Computed values

crystal	case	method	remark	s contribution to the local spin moment in the PAW sphere [electrons]	atomic p spin population (PAW sphere) [electrons]
melt-quenched amorphous InGaZnO4 (quench rate 3 K/ps)	O atom (neighbours Zn at 1.94 Å (which has 4 O), Zn at 2.05 Å (4 O), In at 2.19 Å (6 O), Zn at 2.22 Å (5 O); 2.35 Å from the defect) at interstitial H (charge 0; as H on metal; nearest metals Zn at 1.8 Å, Zn at 2.1 Å, In at 2.6 Å, Zn at 2.8 Å and In at 3.1 Å)	HSE06 on r²SCAN geometries	a learned potential made the glass; the structure isn't a minimum in HSE06; this form is never the stable one in HSE06	0.003	0.093